{"formula": "monoclinic Ba₄MgAgSn₄", "sg": "#8", "xc": "OFR2", "remark": "doubtful: it includes the strain energy of another functional's geometry", "mixing energy relative to Ba₂AgSn₂ and Ba₂MgSn₂ in the C2/m structure [meV per atom]": 3.465}